Computed values

With PBE, we obtain for FeNiGeSi(100) (P2_1) (9.1 Å thick film) (remark: doubtful) a surface energy per unit area of 1.2 J/m^2. Calculations on Cu2Ni3Sn2 (C2/m) with PBE yield a unit cell dimension a of 11.54 Å, a unit cell dimension b of 4.066 Å, a c-axis length of 4.960 Å, a calculated density of 7.893 g/cc, an average nearest-neighbor distance of 2.475 Å and a β (conventional cell) of 102.2 deg.